Simulation summary

With DFT (r2SCAN), we obtain for vanadium on the Ca site in tetragonal CaWO₄ (1 in every 8 substituted) a net magnetic moment of the simulation cell (spin only) of 3 Bohr magnetons and a highest spin moment of any atom of 2.349 Bohr magnetons.
With revM11, we obtain for Sb on the Se site (SbSe) (site 1 of 3) in W₂SSe₃ (space group Pmm2) (1 in every 12 substituted) (remark: doubtful) a net magnetic moment of the simulation cell (spin only) of 0.500 Bohr magnetons and a highest spin moment of any atom of 0.118 Bohr magnetons.
With TM, we obtain for a neutral vacant Co site (VCo) in Ca₂CoCuN₂ (space group Pmmm) (24-site supercell) a calculated energy of the lowest unoccupied state relative to the highest occupied state of 0.000 eV.
Calculations on the SrZnGa₂ (001) surface (space group Cmcm) (slab thickness = 6.7 Å) with rev-vdW-DF2 (remark: doubtful) yield a DOS near EF (about ±0.2 eV) of 0.474 states/eV per atom.
With optB86b-vdW, we obtain for neutral N on the Si site (NSi) in CaRhSiN (space group P4/nmm) (32-site supercell) a DOS near EF (about ±0.4 eV) of 0.183 states/eV per atom.
Calculations on VMo₂B₂ (space group P4/mbm) with r2SCAN+SOC yield a calculated bandgap of 0.0 eV.
With HSE12s, we obtain for an isolated sheet of HfNbSn₂S₈ a DOS near EF (about ±0.4 eV) of 0.240 states/eV per atom.
Calculations on CrIr (space group P4/mmm) with vdW-DF3-opt1 yield a V/N of 13 Å^3/atom.
Calculations on Bi on the Sb site (BiSb) in LaAgSb (space group P6₃/mmc) (1 in every 12 substituted) with GAM (remark: doubtful: it relaxed to a cell whose proportions differ from the given one's by over 8%) yield an energy of substitution of 0.4 eV.
Calculations on a neutral O interstitial in SrMg6Au4 (space group P-6m2) (33-atom cell) with DFT (r2SCAN) yield a DOS near EF (about ±0.4 eV) of 0.374 states/eV per atom.
Calculations on Pt₆Cu₂Zn (space group Fmmm) with HISS yield a calculated bandgap of 0.0 eV.
With hybrid DFT (HSE06), we obtain for Pt₄Ag₂Se₇S (space group P1) (middle dopant–dopant configuration) a DOS near EF (about ±0.4 eV) of 0.422 states/eV per atom.